Computed values

At the r2SCAN level, an O atom (bonded to 2 In and 2 Zn; 2.87 Å from the defect) at an O vacancy (charge +2; the missing O was bonded to 2 In and 2 Zn; nearest metals Zn at 2.1 Å, Zn at 2.2 Å, In at 2.3 Å, In at 2.8 Å and In at 3.3 Å) in amorphous In-Zn oxide (In:Zn = 1:1) (remark: not checked against measurements; a learned potential made the glass; without the cell's charged background, about 0.2 eV higher per unit of positive charge; with the core hole its sign may differ) shows an initial-state contribution to the O 1s binding energy shift from the average over O atoms in the defect-free film of 0.28 eV and an initial-state O 1s core-level binding energy shift relative to the same atom in the defect-free structure of 0.48 eV.

According to RPBE on rescaled r²SCAN geometries, an unsupported 1.75-nm-thick nanosheet with (001) faces, made of TiSi in Pnma (28-atomic-layer slab, Si/Ti termination on both sides, each cut 1.13 Å above the adjacent Si/Ti layer) (remark: this method missed its lab check on elements' work functions) has a Φ of 3.78 eV.